First-principles data

When HfZr2 in P6/mmm is calculated with r2SCAN, the resistivity times mean free path, ρλ (in the basal plane) is 15.51 10⁻¹⁶ Ω m² and the resistivity times mean free path, ρλ (along c) is 14.77 10⁻¹⁶ Ω m². When CaHfP in P4/nmm, No. 129 is calculated with PBEsol, the resistivity times mean free path, ρλ (in the basal plane) is 17.49 10⁻¹⁶ Ω m², the resistivity times mean free path, ρλ (along c) is 212.8 10⁻¹⁶ Ω m², the Poisson's ratio (Hill average) is 0.244, the longitudinal speed of sound in a polycrystal is 4.709 km/s, the transverse speed of sound in a polycrystal is 2.740 km/s and the elastic Debye temperature is 327.8 K. We ran PBEsol on LuSc2S3 in P-3m1 and found that its resistivity times mean free path, ρλ (in the basal plane) is 9.302 10⁻¹⁶ Ω m², its resistivity times mean free path, ρλ (along c) is 9.915 10⁻¹⁶ Ω m², its Poisson's ratio (Hill average) is 0.278, its longitudinal speed of sound in a polycrystal is 5.725 km/s, its transverse speed of sound in a polycrystal is 3.175 km/s and its elastic Debye temperature is 404.7 K. We ran rSCAN on fcc Pd (under uniaxial strain of +1.6% in the [111] direction) and found that its resistivity times mean free path, ρλ (in the basal plane) is 4.166 10⁻¹⁶ Ω m², its resistivity times mean free path, ρλ (along c) is 5.058 10⁻¹⁶ Ω m², its energy relative to the unstrained cell is 1.939 meV/atom and its uniaxial stress, positive in tension is 2.719 GPa. When InAl2 in R-3m, No. 166 is calculated with PBEsol, the resistivity times mean free path, ρλ (in the basal plane) is 12.04 10⁻¹⁶ Ω m², the resistivity times mean free path, ρλ (along c) is 6.653 10⁻¹⁶ Ω m², the Poisson's ratio (Hill average) is 0.404, the longitudinal speed of sound in a polycrystal is 3.947 km/s, the transverse speed of sound in a polycrystal is 1.582 km/s and the elastic Debye temperature is 188.6 K. We ran r2SCAN on CaPtN in P4/mmm and found that its resistivity times mean free path, ρλ (in the basal plane) is 138.6 10⁻¹⁶ Ω m² and its resistivity times mean free path, ρλ (along c) is 4.346 10⁻¹⁶ Ω m². We ran PBEsol on Sr3MgAg2 in P4/mmm and found that its resistivity times mean free path, ρλ (in the basal plane) is 12.42 10⁻¹⁶ Ω m², its resistivity times mean free path, ρλ (along c) is 14.09 10⁻¹⁶ Ω m², its Poisson's ratio (Hill average) is 0.268, its longitudinal speed of sound in a polycrystal is 3.229 km/s, its transverse speed of sound in a polycrystal is 1.819 km/s and its elastic Debye temperature is 192.7 K. We ran PBEsol on Sc3RuPt2 in P4/mmm and found that its resistivity times mean free path, ρλ (in the basal plane) is 12.14 10⁻¹⁶ Ω m², its resistivity times mean free path, ρλ (along c) is 22.52 10⁻¹⁶ Ω m², its Poisson's ratio (Hill average) is 0.335, its longitudinal speed of sound in a polycrystal is 4.774 km/s, its transverse speed of sound in a polycrystal is 2.380 km/s and its elastic Debye temperature is 310.8 K. We ran PBEsol on Ni2CuTi in I4/mmm and found that its resistivity times mean free path, ρλ (in the basal plane) is 14.34 10⁻¹⁶ Ω m² and its resistivity times mean free path, ρλ (along c) is 9.238 10⁻¹⁶ Ω m². When SrMgAg2Si2 in P-3m1, No. 164 is calculated with PBEsol, the resistivity times mean free path, ρλ (in the basal plane) is 14.05 10⁻¹⁶ Ω m², the resistivity times mean free path, ρλ (along c) is 17.97 10⁻¹⁶ Ω m², the Poisson's ratio (Hill average) is 0.271, the longitudinal speed of sound in a polycrystal is 4.733 km/s, the transverse speed of sound in a polycrystal is 2.652 km/s and the elastic Debye temperature is 323.0 K. When V4MoAl in P4/mmm is calculated with PBEsol, the resistivity times mean free path, ρλ (in the basal plane) is 10.73 10⁻¹⁶ Ω m², the resistivity times mean free path, ρλ (along c) is 16.33 10⁻¹⁶ Ω m², the Poisson's ratio (Hill average) is 0.360, the longitudinal speed of sound in a polycrystal is 6.343 km/s, the transverse speed of sound in a polycrystal is 2.962 km/s and the elastic Debye temperature is 415.6 K. We ran PBEsol on Ta3Nb2 in I4/mmm and found that its resistivity times mean free path, ρλ (in the basal plane) is 4.093 10⁻¹⁶ Ω m², its resistivity times mean free path, ρλ (along c) is 4.682 10⁻¹⁶ Ω m², its Poisson's ratio (Hill average) is 0.368, its longitudinal speed of sound in a polycrystal is 4.460 km/s, its transverse speed of sound in a polycrystal is 2.039 km/s and its elastic Debye temperature is 263.0 K. We ran r2SCAN on fcc Pt (uniaxial ε_[111] = +3%, ε⊥ = 0) and found that its resistivity times mean free path, ρλ (in the basal plane) is 3.548 10⁻¹⁶ Ω m², its resistivity times mean free path, ρλ (along c) is 4.113 10⁻¹⁶ Ω m², its energy relative to the unstrained cell is 13.54 meV/atom and its uniaxial stress, positive in tension is 9.152 GPa. When ZrIr2Pd in P4/mmm (on the lattice of ZrIr2Ni) is calculated with BEEF-vdW, the resistivity times mean free path, ρλ (in the basal plane) is 8.167 10⁻¹⁶ Ω m² and the resistivity times mean free path, ρλ (along c) is 10.64 10⁻¹⁶ Ω m². When TaZn3 in P-6m2 is calculated with PBEsol, the resistivity times mean free path, ρλ (in the basal plane) is 7.981 10⁻¹⁶ Ω m², the Poisson's ratio (Hill average) is 0.352, the longitudinal speed of sound in a polycrystal is 4.130 km/s, the transverse speed of sound in a polycrystal is 1.974 km/s and the elastic Debye temperature is 266.9 K. We ran r2SCAN+rVV10 on HfNiGa in I4mm and found that its resistivity times mean free path, ρλ (in the basal plane) is 8.751 10⁻¹⁶ Ω m² and its resistivity times mean free path, ρλ (along c) is 11.22 10⁻¹⁶ Ω m². When Ir2RhCu in P4mm, No. 99 is calculated with r2SCAN, the resistivity times mean free path, ρλ (in the basal plane) is 6.458 10⁻¹⁶ Ω m² and the resistivity times mean free path, ρλ (along c) is 8.849 10⁻¹⁶ Ω m². We ran r2SCAN on VNb2 in I4/mmm, No. 139 and found that its resistivity times mean free path, ρλ (in the basal plane) is 4.248 10⁻¹⁶ Ω m² and its resistivity times mean free path, ρλ (along c) is 5.999 10⁻¹⁶ Ω m². We ran BEEF-vdW on AgCuAl2 in I-4m2 and found that its resistivity times mean free path, ρλ (in the basal plane) is 7.594 10⁻¹⁶ Ω m². When HfPdAgSi2 in I-4m2 is calculated with PBEsol, the resistivity times mean free path, ρλ (in the basal plane) is 16.28 10⁻¹⁶ Ω m², the resistivity times mean free path, ρλ (along c) is 13.90 10⁻¹⁶ Ω m² and the Poisson's ratio (Hill average) is 0.377. We ran PBEsol on SrCaAu2Sn2 in P-3m1 and found that its resistivity times mean free path, ρλ (in the basal plane) is 23.98 10⁻¹⁶ Ω m², its resistivity times mean free path, ρλ (along c) is 26.18 10⁻¹⁶ Ω m², its Poisson's ratio (Hill average) is 0.246, its longitudinal speed of sound in a polycrystal is 3.513 km/s, its transverse speed of sound in a polycrystal is 2.040 km/s and its elastic Debye temperature is 231.4 K. When AuPd in P-6m2 is calculated with PBEsol, the resistivity times mean free path, ρλ (in the basal plane) is 7.224 10⁻¹⁶ Ω m² and the resistivity times mean free path, ρλ (along c) is 16.25 10⁻¹⁶ Ω m². When TaNiP in P-6m2 (on the lattice of HfNiP) is calculated with PBEsol, the resistivity times mean free path, ρλ (in the basal plane) is 59.15 10⁻¹⁶ Ω m² and the resistivity times mean free path, ρλ (along c) is 60.10 10⁻¹⁶ Ω m². When CuAg in P-6m2, No. 187 is calculated with BEEF-vdW, the resistivity times mean free path, ρλ (in the basal plane) is 7.801 10⁻¹⁶ Ω m² and the resistivity times mean free path, ρλ (along c) is 8.655 10⁻¹⁶ Ω m². When AgLa3Y2 in P4/mmm, No. 123 is calculated with PBEsol, the resistivity times mean free path, ρλ (in the basal plane) is 10.94 10⁻¹⁶ Ω m², the resistivity times mean free path, ρλ (along c) is 32.61 10⁻¹⁶ Ω m², the Poisson's ratio (Hill average) is 0.315, the longitudinal speed of sound in a polycrystal is 3.097 km/s, the transverse speed of sound in a polycrystal is 1.609 km/s and the elastic Debye temperature is 170.8 K. We ran PBEsol on TiRu4 in I4/m, No. 87 and found that its resistivity times mean free path, ρλ (in the basal plane) is 7.100 10⁻¹⁶ Ω m², its resistivity times mean free path, ρλ (along c) is 5.492 10⁻¹⁶ Ω m², its Poisson's ratio (Hill average) is 0.309, its longitudinal speed of sound in a polycrystal is 6.352 km/s, its transverse speed of sound in a polycrystal is 3.340 km/s and its elastic Debye temperature is 463.6 K. When LaY2Cu in P4/mmm, No. 123 is calculated with r2SCAN, the resistivity times mean free path, ρλ (in the basal plane) is 9.878 10⁻¹⁶ Ω m² and the resistivity times mean free path, ρλ (along c) is 24.39 10⁻¹⁶ Ω m². When LaZnGa2 in P4/mmm, No. 123 is calculated with r2SCAN, the resistivity times mean free path, ρλ (in the basal plane) is 15.65 10⁻¹⁶ Ω m² and the resistivity times mean free path, ρλ (along c) is 15.19 10⁻¹⁶ Ω m². When ZrPd2Au in I4/mmm, No. 139 is calculated with r2SCAN, the resistivity times mean free path, ρλ (in the basal plane) is 15.17 10⁻¹⁶ Ω m² and the resistivity times mean free path, ρλ (along c) is 16.66 10⁻¹⁶ Ω m². We ran PBEsol on Zr2CO in R-3m, No. 166 (P = 6 GPa) and found that its resistivity times mean free path, ρλ (in the basal plane) is 8.633 10⁻¹⁶ Ω m² and its resistivity times mean free path, ρλ (along c) is 21.31 10⁻¹⁶ Ω m². When LaO2 in I4/mmm, No. 139 (at the lattice parameters of LaN2) is calculated with PBEsol, the resistivity times mean free path, ρλ (in the basal plane) is 618.3 10⁻¹⁶ Ω m² and the resistivity times mean free path, ρλ (along c) is 4.447 10⁻¹⁶ Ω m². We ran r2SCAN on Pt2Si in I4/mmm, No. 139 (under uniaxial strain of -1% in the [001] direction) and found that its resistivity times mean free path, ρλ (in the basal plane) is 17.00 10⁻¹⁶ Ω m², its resistivity times mean free path, ρλ (along c) is 6.091 10⁻¹⁶ Ω m², its energy relative to the unstrained cell is 1.021 meV/atom and its uniaxial stress, positive in tension is -1.983 GPa.